ErSc (P-6m2, No. 187) was studied in PET-OMat-S (machine-learned potential), where its formation energy equals 0.03 eV/atom.
Within r²SCAN, a two-dimensional structure of Bi2InSbTe6 is found to have a formation energy of -0.24 eV/atom.
As5Mo3TaW (P3m1, No. 156) was studied in PET-OMAD-S (machine-learned potential), where its formation energy equals -0.27 eV/atom.
Within DFT-LDA, B6N5P (P-62m, No. 189) is found to have a formation energy of -1.05 eV/atom.
Within r²SCAN, C2NbV (P4/mmm, No. 123) (remark: doubtful: it includes the strain energy of another functional's geometry) is found to have a formation energy of -0.56 eV/atom.
Mo2N3V (P-3m1, No. 164) was studied in SevenNet-0 (machine-learned potential), where its formation energy equals -0.70 eV/atom.
Within DFT-LDA, In3N2Sb (I-4m2, No. 119) is found to have a formation energy of 0.08 eV/atom.
ordered In0.5Ga0.5S0.25Se0.75 (P3m1, No. 156) was studied in PBE+D4 (remark: doubtful: the cell isn't fully relaxed), where its formation energy equals -0.53 eV/atom.
B20 MnSi (P213) was studied in SevenNet-l3i5 (machine-learned potential), where its formation energy equals -0.50 eV/atom. In the lab, it shows a formation enthalpy of -58.8 kJ/mol (298 K).
Within GGA-PBE, Fe3CoPt3Ni5 (Pmmm) (remark: doubtful: it includes the strain energy of another functional's geometry) is found to have a formation energy of -0.12 eV/atom.
Within GGA-PBE, Ge2Nd2Ni3 (Pmma, No. 51) is found to have a formation energy of -0.60 eV/atom.
Within WC, CrFe2B3 (Amm2) (remark: doubtful: it includes the strain energy of another functional's geometry) is found to have a formation energy of -0.47 eV/atom.
GeS2 (P4_2/nmc, No. 137) was studied in PBE+D3(BJ), where its formation energy equals -0.40 eV/atom. When GeS2 (phase not stated) is measured, the formation enthalpy is -125.4 kJ/mol, or -0.4332 eV/atom (298 K).
ordered W0.25Mo0.75O2 (Pmm2, No. 25) was studied in GGA-PBEsol (remark: doubtful: it includes the strain energy of another functional's geometry), where its formation energy equals -2.01 eV/atom.
O5TiW (Pmn2_1, No. 31) was studied in GGA-PBEsol, where its formation energy equals -2.50 eV/atom.
Within rev-vdW-DF2, ordered Mg0.5Cd0.5GeO2 (P4mm, No. 99) is found to have a formation energy of -1.38 eV/atom.
Within GGA-PBE, Ba4NiZn (F-43m, No. 216) is found to have a formation energy of 0.01 eV/atom.
Yb2SnTiO6 (P4/mmm) was studied in r²SCAN (remark: doubtful: it includes the strain energy of another functional's geometry), where its formation energy equals -3.06 eV/atom.
vacancy-ordered double perovskite Cs2SnBr6 (Fm-3m) was studied in DFT-LDA, where its formation energy equals -1.73 eV/atom.
Within AM05, AuCoSn2 (Pmma, No. 51) (remark: doubtful: it includes the strain energy of another functional's geometry) is found to have a formation energy of -0.15 eV/atom.
Within PET-OMat-S (machine-learned potential), InGaSeTe (P3m1) (remark: doubtful: it includes the strain energy of another functional's geometry) is found to have a formation energy of -0.41 eV/atom.
O4PbRu (Cmmm, No. 65) was studied in GGA-PBE, where its formation energy equals -0.87 eV/atom.
Within LAK, MnP-type PdGe (Pnma) (remark: doubtful: it includes the strain energy of another functional's geometry) is found to have a formation energy of -0.26 eV/atom.
Ta5VN3 (Cm) was studied in GGA-PBE, where its formation energy equals -0.91 eV/atom.
Within GGA-PBEsol, pyrite-type PdSe2 (remark: doubtful: it includes the strain energy of another functional's geometry) is found to have a formation energy of -0.29 eV/atom.
Within PET-OMat-S (machine-learned potential), MoNbW2 (Pmmm, No. 47) is found to have a formation energy of -0.06 eV/atom.
Within GGA-PBE, ordered Si0.5Ge0.5 (R3m, No. 160) is found to have a formation energy of 0.02 eV/atom.
CsInHf2O6 (P4/mmm) was studied in SevenNet-l3i5 (machine-learned potential), where its formation energy equals -2.43 eV/atom.
Al4NbSb4Sc2V (C222, No. 21) was studied in GGA-PBEsol, where its formation energy equals -0.27 eV/atom.
Within GGA-PBEsol, Al5P2As3 (Imm2) is found to have a formation energy of -0.49 eV/atom.
NbS4W (P-6m2, No. 187) was studied in DFT-LDA (remark: doubtful: it includes the strain energy of another functional's geometry), where its formation energy equals -1.12 eV/atom.
Within DFT-LDA, Pb2ZrHfO6 (Pm) (remark: doubtful: it includes the strain energy of another functional's geometry) is found to have a formation energy of -2.92 eV/atom.